Formula, Space group, Functional, Volume per atom [Å3/atom]
Y2MgPt4Al3, P-4m2, r2SCAN, 18.5
Rb6HgO4, P6_3mc, r2SCAN, 22.9
Cs2BaCdBi2, Pmc2_1, r2SCAN+rVV10, 40.8
C12H17Cl2N2O3Re, P1, r2SCAN+rVV10, 10.3